According to r2SCAN ΔSCF, an In atom (neighbours O at 2.14, 2.14, 2.15, 2.20, 2.29 and 2.31 Å; nearest metal Zn at 2.98 Å; 2.65 Å from the defect) at interstitial H (charge +1; as a hydroxyl; nearest metals Zn at 2.4 Å, In at 2.5 Å, In at 2.6 Å, In at 2.7 Å and Zn at 2.8 Å) in amorphous In-Zn mixed oxide with a molar In-to-Zn ratio of 2:1 (remark: not checked against measurements; a learned potential made the glass; without the cell's charged background, about 0.2 eV higher per unit of positive charge) has a core-electron binding energy shift ΔCEBE of In 3d from the In mean in the defect-free film of 0.10 eV.
According to HSE06 ΔSCF on r2SCAN geometries, an In atom (neighbours O at 2.08, 2.16, 2.20 and 2.29 Å; H at 1.79 Å; nearest metal In at 3.01 Å; 1.79 Å from the defect) at an O vacancy holding two H (charge 0; as two H on metals; the missing O was bonded to 4 In; nearest metals In at 2.1 Å, In at 2.2 Å, In at 2.5 Å, In at 2.5 Å and Ga at 3.6 Å) in amorphous In-Ga-Zn-O (In:Ga:Zn = 3:1:2) (remark: not checked against measurements; a learned potential made the glass) has a core-electron binding energy shift ΔCEBE of In 3d from the In mean in the defect-free film of 0.19 eV.
At the LAK ΔSCF on r2SCAN geometries level, an In atom (with a share of the trapped electrons; neighbours O at 2.15, 2.16, 2.23 and 2.32 Å; nearest metal Ga at 2.97 Å; 1.83 Å from the defect) at an O vacancy (charge 0; the missing O was bonded to 1 In and 2 Ga; nearest metals Ga at 1.8 Å, In at 1.8 Å, Ga at 2.6 Å, Ga at 3.3 Å and Ga at 3.3 Å) in amorphous In-Ga-Zn-O (In:Ga:Zn = 1:4:1) (remark: not checked against measurements; a learned potential made the glass) shows a core-electron binding energy shift ΔCEBE of In 3d from the In mean in the defect-free film of -0.53 eV.
At the LAK ΔSCF on r2SCAN geometries level, an In atom (with a share of the trapped electrons; neighbours O at 2.15, 2.16, 2.26 and 2.28 Å; nearest metal In at 3.10 Å; 4.09 Å from the defect) at interstitial H (charge -1; as a hydroxyl; nearest metals In at 2.7 Å, In at 2.8 Å, Zn at 2.9 Å, In at 3.2 Å and In at 3.3 Å) in amorphous In-Ga-Zn-O (In:Ga:Zn = 10:1:1) (remark: not checked against measurements; a learned potential made the glass; it may ionize in a larger cell; metals trap two of the electrons, and in HSE06 such forms are almost never as stable as charge +1; without the cell's charged background, about 0.2 eV higher per unit of positive charge) shows a core-electron binding energy shift ΔCEBE of In 3d from the In mean in the defect-free film of -0.17 eV.
At the HSE06 ΔSCF on r2SCAN geometries level, an In atom (with a share of the trapped electrons; neighbours O at 2.03, 2.15, 2.21, 2.34 and 2.48 Å; nearest metal In at 2.91 Å; 2.78 Å from the defect) at interstitial H (charge -1; as a hydroxyl; nearest metals In at 2.4 Å, In at 2.6 Å, In at 2.8 Å, In at 2.8 Å and In at 3.5 Å) in amorphous In-Ga mixed oxide with a molar In-to-Ga ratio of 3:1 (remark: not checked against measurements; a learned potential made the glass; it may ionize in a larger cell; metals trap two of the electrons, and in HSE06 such forms are almost never as stable as charge +1; includes a lasting rearrangement of the glass; without the cell's charged background, about 0.2 eV higher per unit of positive charge) shows a core-electron binding energy shift ΔCEBE of In 3d from the In mean in the defect-free film of -0.32 eV.
According to HSE06 ΔSCF on r2SCAN geometries, an In atom (with a share of the trapped electrons; neighbours O at 2.28, 2.29, 2.34 and 2.42 Å; H at 2.30 Å; nearest metal Zn at 2.81 Å; 1.68 Å from the defect) at an O vacancy with one H 2.1 Å away (charge -1; as H on metal; the missing O was bonded to 3 In and 1 Zn; the metals nearest to the vacant site are Zn at 1.7 Å, In at 1.7 Å, In at 2.1 Å, In at 2.6 Å and Zn at 3.6 Å) in amorphous In-Ga-Zn-O (In:Ga:Zn = 2:1:2) (remark: not checked against measurements; a learned potential made the glass; it may ionize in a larger cell; metals trap two of the electrons, and in HSE06 such forms are almost never as stable as charge +1; without the cell's charged background, about 0.2 eV higher per unit of positive charge) has a core-electron binding energy shift ΔCEBE of In 3d from the In mean in the defect-free film of -0.22 eV.
According to r2SCAN ΔSCF, an In atom (neighbours O at 2.06, 2.08, 2.16, 2.25 and 2.40 Å; nearest metal Zn at 3.23 Å; 2.36 Å from the defect) at interstitial H (charge +1; as a hydroxyl; nearest metals In at 2.4 Å, Zn at 2.4 Å, Zn at 2.5 Å, Zn at 2.6 Å and Zn at 2.7 Å) in amorphous In-Ga-Zn-O (In:Ga:Zn = 2:1:3) (remark: not checked against measurements; a learned potential made the glass; without the cell's charged background, about 0.2 eV higher per unit of positive charge) has a core-electron binding energy shift ΔCEBE of In 3d from the In mean in the defect-free film of 0.66 eV.
At the r2SCAN ΔSCF on HSE06 geometries level, an In atom (bonded to 4 O at 1.99 to 2.23 Å; 2.6 Å from the defect's centre; 7.2 Å into the amorphous In3GaZn2O8 from the other interface) at an O vacancy (charge +2; 5.2 Å into the amorphous In3GaZn2O8 from the interface) in a stack of Al₂O₃ on In₃GaZn₂O₈ (both amorphous) (remark: atoms' shifts narrowly missed their lab check; one small model of the interface; includes a wider rearrangement of the stack) shows an In 3d CLS vs. the same atom with the defect absent of 0.78 eV.
At the r2SCAN ΔSCF on HSE06 geometries level, an In atom (bonded to 5 O at 2.07 to 2.18 Å; 2.6 Å from the defect's centre; 2.4 Å into the amorphous In2O3 from the interface) at an O vacancy (charge +2; at the interface) in a stack of HfO₂ on In₂O₃ (both amorphous) (remark: atoms' shifts narrowly missed their lab check; one small model of the interface; includes a wider rearrangement of the stack) shows an In 3d chemical shift from the average binding energy in the bulk-like region of the amorphous In₂O₃ in the absence of the defect of -0.11 eV.
According to PBEsol ΔSCF on HSE06 geometries, an In atom (bonded to 6 O at 2.12 to 2.25 Å; 4.1 Å from the defect's centre; 4.1 Å into the amorphous InGaZn4O7 from the interface) at a Zn vacancy with added H (charge -1; 1.4 Å into the amorphous InGaZn4O7 from the interface) in a stack of amorphous HfO2 on amorphous InGaZn4O7 (remark: atoms' shifts narrowly missed their lab check; one small model of the interface; includes a wider rearrangement of the stack; the passivant doesn't stay bonded at the defect) has an In 3d chemical shift from the average binding energy in the bulk-like region of the amorphous InGaZn₄O₇ in the absence of the defect of -0.45 eV, a ΔE_init(In 3d) relative to the mean binding energy inside defect-free a-InGaZn₄O₇ of -0.52 eV and a total minus initial-state In 3d BE shift, both measured from the mean line inside the amorphous InGaZn₄O₇ with the defect absent of 0.07 eV.
According to r2SCAN ΔSCF, an In atom (neighbours O at 2.07, 2.12, 2.16, 2.27, 2.27 and 2.30 Å; nearest metal In at 3.09 Å; 2.69 Å from the defect) at interstitial H (charge +1; as a hydroxyl; nearest metals In at 2.4 Å, In at 2.4 Å, In at 2.5 Å, In at 2.7 Å and In at 3.5 Å) in amorphous In₂O₃ (remark: not checked against measurements; a learned potential made the glass; the structure isn't a minimum in HSE06; without the cell's charged background, about 0.2 eV higher per unit of positive charge) has a core-electron binding energy shift ΔCEBE of In 3d from the In mean in the defect-free film of 0.14 eV.
According to LAK ΔSCF on r2SCAN geometries, an In atom (with a share of the trapped electrons; neighbours O at 2.13, 2.15, 2.16 and 2.18 Å; nearest metal Ga at 2.55 Å; 2.09 Å from the defect) at an O vacancy (charge 0; the missing O was bonded to 2 In and 1 Ga; nearest metals Ga at 1.4 Å, In at 2.1 Å, In at 2.5 Å, Ga at 2.9 Å and Ga at 3.3 Å) in amorphous In-Ga mixed oxide with a molar In-to-Ga ratio of 1:2 (remark: not checked against measurements; a learned potential made the glass) has a core-electron binding energy shift ΔCEBE of In 3d from the In mean in the defect-free film of -0.82 eV.